Calculated properties

[r2SCAN+rVV10 with HSE06 band edges] LaScO₃(100) (Pnma) on top of BaTiO₃(112̄0) (R3m): valence band offset ΔE_v (positive if lower in the substrate) = -0.04 eV, conduction band offset ΔE_c (positive if lower in the substrate) = 2.13 eV
[r2SCAN with HSE06 band edges] WC/GaN(0001) (remark: this method failed its lab check): n-type Schottky barrier = 0.77 eV, p-type Schottky barrier = 2.38 eV
[r2SCAN+rVV10 with HSE06 band edges] LaRhO₃(110) (Pnma) on top of MoS₂(0001) (P6₃/mmc): valence band offset ΔE_v (positive if lower in the substrate) = 0.02 eV, conduction band offset ΔE_c (positive if lower in the substrate) = 0.72 eV
[HSE06+SOC] GaN/AlGaN (Al fraction 0.3125) interface on a (0001) GaN substrate: conduction band offset ΔE_c (positive if lower in the first layer) = 0.332 eV, calculated E_g(first layer) = 3.223 eV, calculated E_g(second layer) = 3.795 eV
[dielectric-dependent PBE0] amorphous Y₀.₉Nb₀.₁O₁.₆ on a single-layer WSe₂ substrate (remark: a learned potential made the glass; this method failed its lab check): calculated band gap of the dielectric = 5.697 eV
[r2SCAN] Ta₃Sc/amorphous Al₂O₃ gate stack (remark: a learned potential made the glass): work function Φ of the detached electrode = 3.148 eV, unrelaxed work of adhesion = 3.745 J/m2
[r2SCAN+rVV10] La(111)/Nb₂C(011̄1) (anti-CdI2 type) interface: interface separation energy = 2.74 J/m2, effective work of adhesion min(W_sep, 2γ_metal) = 1.70 J/m2, Young's contact angle = 0 deg, equilibrium interface separation d_eq = 2.52 Å
[r2SCAN+rVV10 with HSE06 band edges] monolayer InSe on AuIn2(111) (remark: this method failed a lab check: a barrier's change between two contacts, against spectra): n-type Schottky barrier = 0.199 eV, p-type Schottky barrier = 2.213 eV
[HSE06] S in place of Ge at the interface of NiGe(101) on Ge(111), 1.79×10¹⁴ per cm² (remark: an idealized interface; the same calculation in r2SCAN failed its lab check): interfacial segregation energy (Ge bulk reference) = -3.01 eV, ΔE_seg (NiGe bulk → interface) = -1.68 eV, solute partitioning energy from germanium into NiGe = -1.33 eV
[r2SCAN] Sb-doped NiSi(100)/Si(111) interface (Sb on Si site), sheet concentration of 1.3×10¹⁴ atoms/cm² (remark: the contact is strongly strained; the reference site may not be converged; an idealized interface; this method failed its lab check): interfacial segregation energy (Si bulk reference) = -0.58 eV, ΔE_seg (NiSi bulk → interface) = -0.86 eV, solute partitioning energy from silicon into NiSi = 0.28 eV
[r2SCAN with HSE06 band edges] Y2C on ZnO(0001) (remark: this method failed its lab check): n-type Schottky barrier = -0.39 eV, p-type Schottky barrier = 2.89 eV
[r2SCAN+rVV10] single-layer MoSe₂ on a Nb(110) electrode: rigid work of separation = 1.724 J/m2, interfacial separation d_int = 2.378 Å, contact work function = 4.611 eV, vacuum level shift on adding the 2D layer = -0.114 eV
[r2SCAN+rVV10] Fm-3m NbN(100) on P63cm YInO3(10-10): minimum interfacial distance = 1.80 Å, interface dipole barrier = -0.18 eV
[r2SCAN+rVV10 with HSE06 band edges] Cmcm TiSi2(010) on Pcca BiGaO3(100) (remark: this method failed a lab check: a barrier's change between two metals on one substrate): n-type Schottky barrier = 0.60 eV, p-type Schottky barrier = 2.34 eV
[r2SCAN] Zr substituting for Ni at the NiSi₀.₅Ge₀.₅(010)/Si₀.₅Ge₀.₅(001) interface, sheet concentration of 1.62×10¹⁴ atoms/cm² (remark: another sort of site lies lower; a lone dopant may differ; an idealized interface; this method failed its lab check): dopant energy on the Ni sublattice deep inside NiSi₀.₅Ge₀.₅, relative to the primary interface site = 1.39 eV, dopant energy on the Ge sublattice deep inside NiSi₀.₅Ge₀.₅, relative to the primary interface site = 0.29 eV
[r2SCAN] Cd/ZnTe(110): interfacial energy γ = 0.15 J/m2